TaWS3Se, two-dimensional crystal; DFT-PBEsol; density of states within about 0.4 eV of the Fermi energy 0.425 states/eV per atom